First-principles data

[r2SCAN+rVV10] MoCs₂Br₄ (P4/mmm, no. 123): volume per atom = 35.9 Å³ per atom
[r2SCAN+rVV10] Hg₃K₂Te₄ (Ibam, no. 72): computed VBM–CBM gap = 1.39 eV
[DFT (r2SCAN)] Ho₂S₃ (R-3c, no. 167) (remark: 4f moments left out): magnetic moment per atom = 0.00 Bohr magnetons per atom
[r2SCAN+rVV10] BeNi₁₂La (Fm-3c, no. 226) (remark: the magnetic order is undecided): magnetic moment per atom = 0.51 Bohr magnetons per atom
[DFT (r2SCAN)] Pb₂AgRhTh₂ (P6₃mc, no. 186): mass density = 11.32 g/cm3, energy relative to the most stable decomposition products = -13 meV per atom, cohesive energy (E_coh) = 4.87 eV atom⁻¹
[DFT (PBEsol)] ZnBaSi (P-6m2, no. 187): mass density = 4.98 g/cm3, total density of states (TDOS) at E_F = 0.36 per eV per atom
[r2SCAN+rVV10] K2S2O7 (C2/c): mass density = 2.67 g/cm3, cohesive energy (E_coh) = 4.40 eV atom⁻¹; vs observed: density = 2.512 g/cm³ (298 K)
[hybrid DFT (HSE06)] AlAgTl₂F₆ (Fm-3m, no. 225): computed VBM–CBM gap = 5.02 eV